| Formula | Symmetry | System | Theory | Result | observed |
|---|---|---|---|---|---|
| La₂SbI₂ | R3̄m | - | r2SCAN+rVV10 | theoretical density 5.55 g/cc; formation energy with respect to competing phases -33 meV atom⁻¹; cohesive energy (E_coh) 4.48 eV atom⁻¹; density of states at the Fermi energy 0.36 per eV per atom | - |
| LiLuSi | P-62m | - | r²SCAN | theoretical density 6.23 g/cc; formation energy with respect to competing phases -53 meV atom⁻¹; cohesive energy (E_coh) 4.15 eV atom⁻¹; density of states at the Fermi energy 0.07 per eV per atom | - |
| Ni₃Ta₃Si₂B | P6̄2m | - | r²SCAN | theoretical density 11.52 g/cc; cohesive energy (E_coh) 6.44 eV atom⁻¹; density of states at the Fermi energy 0.80 per eV per atom | - |
| In₃Ir | I4/mmm | - | r²SCAN | theoretical density 9.56 g/cc; formation energy with respect to competing phases 43 meV atom⁻¹; cohesive energy (E_coh) 3.81 eV atom⁻¹; density of states at the Fermi energy 0.40 per eV per atom | - |
| Pd6TlAl | P4/mmm | - | r²SCAN | theoretical density 11.62 g/cc; cohesive energy (E_coh) 4.21 eV atom⁻¹; density of states at the Fermi energy 0.36 per eV per atom | - |
| K₂SrO₄ | I4̄2d | - | r²SCAN | theoretical density 3.01 g/cc; cohesive energy (E_coh) 3.64 eV atom⁻¹ | - |
| FeF₃ | Cmmm | - | r2SCAN+U | theoretical density 3.02 g/cc | FeF3 (D0_12, R-3c): density = 3.52 g/cm³ |
| Ta2GaC MAX phase | P63/mmc | - | r²SCAN | theoretical density 13.00 g/cc; formation energy with respect to competing phases -20 meV atom⁻¹; cohesive energy (E_coh) 7.17 eV atom⁻¹; density of states at the Fermi energy 0.38 per eV per atom | density = 13.05 g/cm³ (theoretical density from lattice parameters) |
| BiAgK₂ | Cmcm | - | PBE | theoretical density 4.43 g/cc; formation energy with respect to competing phases -29 meV atom⁻¹; cohesive energy (E_coh) 2.05 eV atom⁻¹ | - |
| PbCl₂·2H₂O | Cm | - | r²SCAN | theoretical density 3.44 g/cc; formation energy with respect to competing phases 13 meV atom⁻¹; cohesive energy (E_coh) 3.42 eV atom⁻¹ | - |
| HoAu | Pm-3m | - | PBE | theoretical density 13.07 g/cc; formation energy with respect to competing phases 24 meV atom⁻¹; density of states at the Fermi energy 0.50 per eV per atom | - |
| Ba2AcNbO6 | Fm-3m | - | PBEsol | theoretical density 6.80 g/cc | - |
| Mn₂La₂O₃Se₂ | I4/mmm | - | r2SCAN+rVV10 | theoretical density 6.19 g/cc; formation energy with respect to competing phases -18 meV atom⁻¹; cohesive energy (E_coh) 5.84 eV atom⁻¹ | - |
| SrCaAl | Pnma | - | r²SCAN | theoretical density 2.45 g/cc; formation energy with respect to competing phases 48 meV atom⁻¹; cohesive energy (E_coh) 2.64 eV atom⁻¹; density of states at the Fermi energy 0.73 per eV per atom | - |
| TlKO | C2/m | - | r2SCAN+rVV10 | theoretical density 6.33 g/cc; formation energy with respect to competing phases -108 meV atom⁻¹; cohesive energy (E_coh) 3.17 eV atom⁻¹ | - |
| Fe₂NaCsO₄ | C222₁ | - | r²SCAN | theoretical density 4.16 g/cc; formation energy with respect to competing phases 69 meV atom⁻¹; cohesive energy (E_coh) 4.52 eV atom⁻¹ | - |
| BiLuSe₃ | Fddd | - | r2SCAN+rVV10 | theoretical density 7.03 g/cc; formation energy with respect to competing phases 28 meV atom⁻¹; cohesive energy (E_coh) 4.29 eV atom⁻¹ | - |
| Co₂KGe₂ | I4/mmm | - | r²SCAN | theoretical density 5.23 g/cc; cohesive energy (E_coh) 3.60 eV atom⁻¹; density of states at the Fermi energy 0.54 per eV per atom | - |
| USbTe | P4/nmm | - | r²SCAN | theoretical density 9.19 g/cc; formation energy with respect to competing phases -121 meV atom⁻¹; cohesive energy (E_coh) 4.38 eV atom⁻¹; density of states at the Fermi energy 0.60 per eV per atom | - |
| Co₂FeVAs₂ | Pmn2₁ | - | r²SCAN | theoretical density 8.09 g/cc; formation energy with respect to competing phases 143 meV atom⁻¹; cohesive energy (E_coh) 4.32 eV atom⁻¹; density of states at the Fermi energy 0.63 per eV per atom | - |
| PmLiF₄ | I4₁/a | - | r²SCAN | theoretical density 4.94 g/cc; formation energy with respect to competing phases 19 meV atom⁻¹ | - |
| PdNa₂Br₅ | P1̄ | - | r2SCAN+rVV10 | theoretical density 4.11 g/cc; formation energy with respect to competing phases 26 meV atom⁻¹; cohesive energy (E_coh) 2.82 eV atom⁻¹ | - |
| CaMn2PtO6 | Cmmm | - | r2SCAN+U | theoretical density 6.72 g/cc; density of states at the Fermi energy 0.178 per eV per atom | - |
| Mn₇O₁₂ | P1̄ | - | r2SCAN+U | theoretical density 4.62 g/cc | - |
| GdB12 | Fm-3m | - | PBE | theoretical density 4.50 g/cc; formation energy with respect to competing phases 3 meV atom⁻¹; cohesive energy (E_coh) 6.30 eV atom⁻¹; density of states at the Fermi energy 0.09 per eV per atom | density = 4.475 g/cm³ (cubic) |
| Zr3Pt3Sb4 | I-43d | - | r2SCAN+rVV10 | theoretical density 10.72 g/cc; formation energy with respect to competing phases 37 meV atom⁻¹; cohesive energy (E_coh) 5.66 eV atom⁻¹ | - |
| GdH2Br | R-3m | - | r2SCAN+rVV10 | theoretical density 6.19 g/cc; formation energy with respect to competing phases -18 meV atom⁻¹; cohesive energy (E_coh) 3.85 eV atom⁻¹ | - |
| NiCs₂GeBr₆ | R3m | - | r²SCAN | theoretical density 4.41 g/cc; formation energy with respect to competing phases 21 meV atom⁻¹; cohesive energy (E_coh) 3.03 eV atom⁻¹ | - |
| Nb₃CsS₆ | P6̄2m | - | r2SCAN+rVV10 | theoretical density 3.88 g/cc; formation energy with respect to competing phases -9 meV atom⁻¹; cohesive energy (E_coh) 5.37 eV atom⁻¹; density of states at the Fermi energy 0.52 per eV per atom | - |
| VFe₂NaS₄ | Cm | - | r2SCAN+rVV10 | theoretical density 3.04 g/cc; cohesive energy (E_coh) 4.42 eV atom⁻¹ | - |
| Co₂Li₅H₁₃ | R3̄ | - | PBE | theoretical density 1.91 g/cc; formation energy with respect to competing phases 71 meV atom⁻¹; cohesive energy (E_coh) 2.58 eV atom⁻¹ | - |
| Ag₂Te₂S₅ | P2 | nonmagnetic calculation | PBE | theoretical density 3.76 g/cc; cohesive energy (E_coh) 2.75 eV atom⁻¹ | - |